| crystal | system | method | remark | C_Q (e²qQ/h) of ¹⁷O [MHz] | electric field gradient asymmetry parameter |
|---|---|---|---|---|---|
| InGaZnO4 in the amorphous phase | O atom (bonded to 2 In, 1 Ga and 1 Zn; 2.80 Å from the defect) at an O vacancy holding one H (charge +1; as H on metal; the missing O was bonded to 1 In, 2 Ga and 1 Zn; nearest metals Ga at 1.8 Å, Zn at 2.1 Å, In at 2.3 Å, Ga at 2.3 Å and Ga at 3.4 Å) | DFT (r2SCAN) | such values missed their lab check; a learned potential made the glass | -2.15 | 0.88 |